PET-OMat-S (machine-learned potential) predicts that Ti6Nb2VZn3 (space group Cmmm, #65) ((001) in-plane biaxial strain of +2.4%) has a mean atomic volume of 16 A^3/atom.

GGA-PBEsol predicts that NaEuS2 (space group R-3m, #166) has a mean atomic volume of 23 A^3/atom.

r²SCAN+D3(BJ) gives InGaSSe (space group R3m, #160) ((0001) in-plane biaxial strain of -2%) a mean atomic volume of 24 A^3/atom.

rev-vdW-DF2 gives Co4ZrTaSi4 (space group Cmmm, #65) a mean atomic volume of 13 A^3/atom.